Crystal; Case; Theory; Remark; one-third of the trace of the ¹⁷O hyperfine tensor [MHz]; Principal ¹⁷O hyperfine coupling constant of smallest magnitude [MHz]; Principal ¹⁷O HFCC (middle in magnitude) [MHz]; Largest-magnitude principal value of the ¹⁷O hyperfine tensor [MHz]
amorphous phase of InGaZnO4 (3 K/ps quench); "O atom (neighbours Ga at 1.83 Å (which has 3 O), Zn at 1.99 Å (4 O), In at 2.11 Å (5 O); 2.91 Å from the defect) at an O vacancy (charge +1; the missing O was bonded to 1 In, 1 Ga and 2 Zn; nearest metals Ga at 1.9 Å, Zn at 2.0 Å, Zn at 2.3 Å, In at 2.5 Å and Zn at 3.0 Å)"; r²SCAN; "not checked against measurements; a learned potential made the glass; this form is never the stable one in HSE06"; -62.1; -48.3; -48.7; -89.4